Within r2SCAN+SOC, a neutral vacant Pt site (site 3 of 4) in YZr2Pt9 [P4/mmm, #123] (24-atom cell) is found to have a near-Fermi-level density of states (DOS, window half-width ≈ 0.4 eV) of 0.372 states/eV per atom. Within r2SCAN meta-GGA, Ba2Ru3O10 [P-1, #2] is found to have a near-Fermi-level density of states (DOS, window half-width ≈ 0.4 eV) of 0.569 states/eV per atom. Within TM, a neutral vacant Fe site in BaFeSi3 [I4mm, #107] (25-atom cell) is found to have a near-Fermi-level density of states (DOS, window half-width ≈ 0.4 eV) of 0.572 states/eV per atom. A neutral vacant Ca site in Ca2AuCu [P4/mmm, #123] (32-atom cell) was studied in HSEsol, where its near-Fermi-level density of states (DOS, window half-width ≈ 0.4 eV) equals 0.536 states/eV per atom. Within DFT (PBEsol), a neutral Al vacancy in Ca5Ag2Al [Fmmm] (32-atom cell) is found to have a near-Fermi-level density of states (DOS, window half-width ≈ 0.4 eV) of 0.738 states/eV per atom. Cu substituting for Cr in Ta2CrC3 [P-3m1] (1 in 8) was studied in r2SCAN meta-GGA, where its near-Fermi-level density of states (DOS, window half-width ≈ 0.4 eV) equals 0.284 states/eV per atom, its spin polarization near the Fermi level equals 7.67 %, its total spin moment per cell equals 15.45 μB and its maximum local spin moment equals 2.309 μB. MgPt2Ga2 [Pmmn, #59] was studied in DFT (PBEsol), where its near-Fermi-level density of states (DOS, window half-width ≈ 0.4 eV) equals 0.335 states/eV per atom. A neutral vacant Ti site in CoTi2Si2 [P4/mbm, #127] (30-atom cell) was studied in HSE12s, where its near-Fermi-level density of states (DOS, window half-width ≈ 0.4 eV) equals 0.307 states/eV per atom. Hf2Ti2CN3 [P4/mmm, #123] was studied in r2SCAN meta-GGA, where its near-Fermi-level density of states (DOS, window half-width ≈ 0.4 eV) equals 0.357 states/eV per atom. A N-for-C substitution (site 6 of 6) in Ti2Mo2AlC3 [P3m1, #156] (16.7% N) was studied in DFT (PBEsol), where its near-Fermi-level density of states (DOS, window half-width ≈ 0.4 eV) equals 0.457 states/eV per atom. Within TASK, Pb substituting for Ag in Ba2SrAg6 [P6/mmm] (16.7% Pb) is found to have a near-Fermi-level density of states (DOS, window half-width ≈ 0.4 eV) of 0.516 states/eV per atom. Within TM, a Ge-for-Sb substitution (5-fold site) in Ca2Rh4InSb3 [C222, #21] (1 in 9) is found to have a near-Fermi-level density of states (DOS, window half-width ≈ 0.4 eV) of 0.553 states/eV per atom. Within MVS, RuNi3Si4 [R3, #146] is found to have a near-Fermi-level density of states (DOS, window half-width ≈ 0.4 eV) of 0.281 states/eV per atom. Within HSE12s, a neutral Te-on-Se antisite (site 3 of 3) in TiMoSe3Te [P3m1, #156] (24-atom cell) is found to have a near-Fermi-level density of states (DOS, window half-width ≈ 0.4 eV) of 0.195 states/eV per atom. NbCo2Al3 [P4/mmm, #123] was studied in HSE06 hybrid DFT, where its near-Fermi-level density of states (DOS, window half-width ≈ 0.4 eV) equals 0.335 states/eV per atom. Ba2LaRuS6 [Fm-3m, #225] was studied in HSE06 hybrid DFT (remark: not the ground state), where its near-Fermi-level density of states (DOS, window half-width ≈ 0.4 eV) equals 0.253 states/eV per atom, its spin polarization near the Fermi level equals -79.97 % and its maximum local spin moment equals 1.803 μB. Within rev-vdW-DF2, a neutral vacant Si site (next to 2 Si, 4 Ta and 2 Ti) in TiTa2VSi8 [C2, #5] (36-atom cell) is found to have a near-Fermi-level density of states (DOS, window half-width ≈ 0.4 eV) of 0.417 states/eV per atom. A neutral vacant N site (next to 6 Nb) in Nb3MoN4 [P-6m2, #187] (32-atom cell) was studied in r2SCAN meta-GGA, where its near-Fermi-level density of states (DOS, window half-width ≈ 0.4 eV) equals 0.423 states/eV per atom. Within HSE06 hybrid DFT, a Ga-for-Ge substitution in V5B2Ge [Fmmm, #69] (1 in 4) is found to have a near-Fermi-level density of states (DOS, window half-width ≈ 0.4 eV) of 0.339 states/eV per atom. A neutral B interstitial in MgB [R-3m] (52-atom cell) was studied in DFT-LDA, where its near-Fermi-level density of states (DOS, window half-width ≈ 0.4 eV) equals 0.233 states/eV per atom. A neutral vacant Ag site in CoNi2AgAl4 [P4/mmm, #123] (32-atom cell) was studied in r2SCAN meta-GGA, where its near-Fermi-level density of states (DOS, window half-width ≈ 0.4 eV) equals 0.337 states/eV per atom, its spin polarization near the Fermi level equals -11.60 % and its maximum local spin moment equals 1.146 μB. A neutral Rh-on-Co antisite in SrRhCoSi2 [I-4m2, #119] (25-atom cell) was studied in DFT-LDA, where its near-Fermi-level density of states (DOS, window half-width ≈ 0.4 eV) equals 0.438 states/eV per atom. Hf2ZrTi3In2 [Fmmm, #69] was studied in BEEF-vdW, where its near-Fermi-level density of states (DOS, window half-width ≈ 0.4 eV) equals 1.188 states/eV per atom and its enthalpy of mixing ΔH_mix from the P4/mmm end members HfTi2In and HfZr2In equals 15.64 meV atom⁻¹. Within DFT (PBEsol), a neutral Al-on-Pt antisite in BaPtAl2 [Cmcm] (32-atom cell) is found to have a near-Fermi-level density of states (DOS, window half-width ≈ 0.4 eV) of 0.525 states/eV per atom.